With optB88-vdW on rev-vdW-DF2 geometries, we obtain for an ordered monolayer of the thiol C11H24OS (R-SH → RS* + ½ H2, R = 11-hydroxyundecyl) on pristine (100) face of TiN (2-molecule cell, 4.48 molecules/nm²) (remark: this kind of calculation missed its lab check; such changes were mostly too negative; noisy by about 0.05 eV) a ΔWF upon coating of 0.93 eV.

With BEEF-vdW on rev-vdW-DF2 geometries, we obtain for an ordered monolayer of the thiol C11H24OS (R-SH → RS* + ½ H2, R = 11-hydroxyundecyl) on (110) face of bare molybdenum (1-molecule cell, 3.58 molecules/nm²) (remark: this kind of calculation missed its lab check; such changes were mostly too negative) a ΔWF upon coating of -1.22 eV.

Calculations on an ordered monolayer of the phosphonic acid C12H11O3P (R-PO(OH)2 → RPO3H* + ½ H2, R = biphenyl-4-yl) on (100) face of bare copper (2-molecule cell, 4.51 molecules/nm²) with BEEF-vdW on rev-vdW-DF2 geometries (remark: this kind of calculation missed its lab check; such changes were mostly too negative) yield a ΔWF upon coating of -1.59 eV.

Calculations on an ordered monolayer of the phosphonic acid C12H11O3P (R-PO(OH)2 → RPO3H* + H*, R = biphenyl-4-yl, H* on a surface anion) on pristine m-HfO2(-111) (1-molecule cell, 2.29 molecules/nm²) with optB88-vdW on rev-vdW-DF2 geometries (remark: this kind of calculation missed its lab check; such changes were mostly too negative) yield a change in work function after coating, taken as the vacuum-level step with band bending neglected of -1.00 eV.